{"compound": "tetragonal ordered Cd0.2Zn0.8Se(001)", "space_group": "I-4m2, No. 119", "system": "outermost layer half a layer of Zn, subsurface Se, Zn, Se, Zn, Se and Zn, from the bulk band edges", "method": "HSE06 hybrid DFT", "electron affinity [eV]": 3.86}
{"compound": "monoclinic BiMoO4F(001)", "space_group": "C2/m, No. 12", "system": "outermost layer O, subsurface Mo, from the bulk band edges", "method": "HSE06 hybrid DFT", "electron affinity [eV]": 4.87}
{"compound": "monoclinic potassium tetrachlorocobaltate(II)", "space_group": "P21/c, No. 14", "system": "(001) facet, outermost layer K, subsurface Cl, from the bulk band edges", "method": "r2SCAN+U+rVV10", "electron affinity [eV]": 2.24}
{"compound": "hexagonal RbPbIO6(10-10)", "space_group": "P6322, No. 182", "system": "outermost layer Pb (out of PbI), subsurface 2 O, 2 O, I (out of PbI) and 2 O, from the bulk band edges", "method": "HSE06 hybrid DFT", "electron affinity [eV]": 4.01}
{"compound": "triclinic copper tin fluoride CuSnF6(010)", "space_group": "P-1, No. 2", "system": "outermost layer F, subsurface 2 F, from the bulk band edges", "method": "r2SCAN meta-GGA", "electron affinity [eV]": 7.34}
{"compound": "monoclinic KZn(BH4)Cl2(100)", "space_group": "P21/m, No. 11", "system": "outermost layer half a layer of K, subsurface H and Cl, from the bulk band edges", "method": "HSE06 hybrid DFT", "electron affinity [eV]": -0.05}
{"compound": "C4H6AgN3", "space_group": "I-42d", "system": "(100) surface, ending in 2 H over NH2 (out of C2NH2), 2 C, 2 C (out of C2NH2) and 2 H, from the bulk band edges", "method": "HSE06 hybrid DFT", "electron affinity [eV]": 2.12}
{"compound": "monoclinic ordered Ga0.75Al0.25N(11-1)", "space_group": "Cm, No. 8", "system": "outermost layer GaAlN2, subsurface Ga2N2, from the bulk band edges", "method": "r2SCAN meta-GGA", "electron affinity [eV]": 3.08}
{"compound": "orthorhombic yttrium tantalum oxide Y3TaO7(011)", "space_group": "Cmcm, No. 63", "system": "outermost layer O, subsurface 2 O, from the bulk band edges", "method": "r2SCAN meta-GGA", "electron affinity [eV]": 2.25}
{"compound": "HgF2", "space_group": "Fm-3m", "system": "(331) surface, ending in F over Hg, from the bulk band edges", "method": "HSE06 hybrid DFT", "electron affinity [eV]": 5.94}
{"compound": "orthorhombic SBT(010)", "space_group": "Aea2, No. 41", "system": "outermost layer 2 O, subsurface Ta, from the bulk band edges", "method": "r2SCAN meta-GGA", "electron affinity [eV]": 4.18, "lab value": "SrBi2Ta2O9 (Cmc21): electron affinity = 3.4 eV (film, XPS)"}
{"compound": "cubic zinc aluminum selenide(111)", "space_group": "Fd-3m, No. 227", "system": "outermost layer half a layer of Al, subsurface Se, from the bulk band edges", "method": "r2SCAN meta-GGA", "electron affinity [eV]": 4.72}
{"compound": "cubic ordered Mg0.125Cd0.875Te(210)", "space_group": "F-43m, No. 216", "system": "outermost layer half a layer of Te, subsurface 4 Cd, from the bulk band edges", "method": "r2SCAN+rVV10", "electron affinity [eV]": 4.58}
{"compound": "monoclinic palladium(II) sulfate(001)", "space_group": "C2/c, No. 15", "system": "outermost layer half a layer of Pd, subsurface O, from the bulk band edges", "method": "HSE06 hybrid DFT", "electron affinity [eV]": 5.19}
{"compound": "ErBi2O4Br", "space_group": "P4/mmm", "system": "(102) surface, ending in O over O and Bi, from the bulk band edges", "method": "HSE06 hybrid DFT", "remark": "4f levels left out", "electron affinity [eV]": 3.97}
{"compound": "orthorhombic strontium arsenide Sr5As4(001)", "space_group": "Cmce, No. 64", "system": "outermost layer 2 Sr, subsurface As, from the bulk band edges", "method": "HSE06 hybrid DFT", "electron affinity [eV]": 1.49}